Computed values

α-cristobalite SiO₂(101) surface with 4.9 single silanol groups per nm², band of the symmetric Ru-C stretch of CH bonded to two C and Ru (mixed with the skeletal bend at Ru bonded to seven C and O; one mode per cell) at the reacting site after the step O-H* + RuCpEt(CO)2 → O-Ru(C5H5)(CO)2* + C2H6, A_cell = 1.6 nm²
functional: PBEsol
remark: such values missed their lab check in r2SCAN+rVV10; the product may have lower forms; less sure, as it couples to atoms that were held
harmonic normal-mode frequency: 313 1/cm